First-principles data

crystal	case	theory	remark	initial-state contribution to the Ga 2p core-level shift relative to the perfect crystal [eV]
GaAs	V_As–V_Ga, charge 0, atom: Ga with 3 As at 2.39 to 2.40 Å, 3.0 Å from the defect	r²SCAN ΔSCF	such values missed their lab check, which had only other elements; one k-point can split like atoms by about 0.3 eV	0.68